PBEsol on r²SCAN+rVV10 geometries run on a free-standing (010) film of 6 cation layers cut from polar orthorhombic (Pca21) Hf0.5Zr0.5O2, polar axis c, Hf and Zr in alternate planes, 2×1 cell, bare, doped with 2 N for O and 1 O vacancy per 53 Å² cell, dopants in the outermost cation layer (remark: the same calculation in r2SCAN+rVV10 missed its lab check; the doped film is only metastable with the dopants in the middle; includes a rearrangement of a face with the dopants in the middle) finished: dopant segregation energy ΔE_seg from the middle of the film (negative when favoured) = -0.092 eV per N